Calculated properties

DFT (r2SCAN) predicts that NiPd4Zn (space group P4/mmm) has an electrons per atom (filled shells, Ni 3d) of 8.7, a band centre from the Fermi level (filled shells, Ni 3d) of -2.17 eV, an electrons per atom (filled shells, Pd 4d) of 9.4, a band centre from the Fermi level (filled shells, Pd 4d) of -2.74 eV, an electrons per atom (filled shells, Zn 3d) of 10 and a band centre from the Fermi level (filled shells, Zn 3d) of -7.20 eV.